When C₁₅H₁₀O₂ (space group P-1) (at 1 GPa) is calculated with BEEF-vdW, the calculated bandgap is 1.82 eV.
We ran GGA-PBEsol on Ruddlesden–Popper Sr3Ti2O7 (space group I4/mmm) and found that its enthalpy of formation is -3.22 eV atom⁻¹.